First-principles data

At the r²SCAN level, Ir4 Mg1 Ti2 Zn1 (I4/mmm) shows an enthalpy of formation of -0.8 eV per atom. According to r²SCAN, Nb2 Sn3 Te10 (C2/m) (remark: doubtful: it includes the strain energy of another functional's geometry) has an enthalpy of formation of -0.3 eV per atom. According to HSE, V2WRe2 (R-3m) has an enthalpy of formation of -0.4 eV per atom. At the HSE level, Ba3Mo2O9 (R-3m) shows an enthalpy of formation of -2.6 eV per atom. At the LDA level, Hf1 O8 Ti2 Zr1 (Pm) (remark: doubtful: it includes the strain energy of another functional's geometry) shows an enthalpy of formation of -3.5 eV per atom. According to GGA-PBEsol, Ba2 Co1 Hg1 O4 (P2/m) has an enthalpy of formation of -1.7 eV per atom. According to r²SCAN, Ge1 Mg1 N1 Sr2 (P2₁/m) has an enthalpy of formation of -0.6 eV per atom. According to MACE-MPA-0 (machine-learned potential), Fe2 Te1 (Cmcm) (remark: doubtful: it includes the strain energy of another functional's geometry) has an enthalpy of formation of 0.0 eV per atom.